Computed values

1. InN2Sc2Zr in P6_3/mmc: r2SCAN, from the Fermi surface mean free-carrier plasma frequency ω_pl 3.73 eV
2. As2Co2Cs in I4/mmm: r2SCAN, from the Fermi surface mean free-carrier plasma frequency ω_pl 3.02 eV
3. CaOTl3 in P4/mmm: r2SCAN+rVV10, from the Fermi surface mean free-carrier plasma frequency ω_pl 6.39 eV
4. YZrGe2 in Amm2: PBE, from the Fermi surface mean free-carrier plasma frequency ω_pl 3.28 eV